First-principles data

compound	symmetry	system	theory	isotropic ¹⁴N hyperfine coupling a [MHz]	axial ¹⁴N hyperfine coupling b (A∥ = a + 2b) [MHz]	quadrupole coupling eQVzz/h of ¹⁴N [MHz]	net spin on the atom (in its Voronoi cell) [electrons]
wurtzite aluminum nitride	P6_3mc, hexagonal	pair made of a Mg atom occupying an Al lattice site and a Mg atom occupying an Al lattice site (MgAl–MgAl), charge +1, spin 3/2, about C1 symmetry, nucleus: N with 3 Al at 1.86 to 1.89 Å and 1 Mg at 2.01 Å, 3.18 Å from the atom with the most spin	DD-PBE0 on HSE06 geometries	2.31	3.41	1.36	0.211